Simulation summary

Formula	Space group	System	Method	Result
Ag4Ga3	I4mm	-	r2SCAN	ρ_calc 8.823 g/cm3; mean nearest-neighbor separation 2.866 Å; a-axis lattice constant 2.870 Å; c-axis lattice parameter 29.27 Å; mean distance d_avg of the 12 nearest atoms from the Ga site 2.903 Å
CdCoFe14	#65	+2.4% biaxial strain in the (001) plane	r2SCAN	calculated bandgap 0.00 eV